Simulation summary

r2SCAN run on C at the coincidence-site interface formed by Ru(0001) and WC-structure TaN(0001) with N termination, ground-state solute site, one solute per 1.01 nm² of interface, lattice-matched at 16:13 surface cells with a 13.9° twist, TaN strained by 2.2% and 2.2% (remark: an idealized interface, with no sites tried inside the TaN) finished: minimum C-Ru distance from the solute = 1.96 Å, atoms-in-molecules (AIM) charge of the C solute atom = -0.84 e, Voronoi polyhedral volume of the C solute atom = 8.2 Å^3
PBEsol on HSE06 geometries run on diamond cubic Si (space group Fd-3m, cubic), Zn_Si–O_i center, charge -1, spin 1/2, about Cs symmetry, nucleus: Si with 4 Si at 2.36 to 2.37 Å, 3.87 Å from the atom with the most spin, mean of 2 alike (remark: the isotropic part lacks core polarization) finished: ²⁹Si isotropic hyperfine coupling constant = -19.2 MHz, ²⁹Si anisotropic HFCC A_aniso (A∥ = A_iso + 2A_aniso) = -3.35 MHz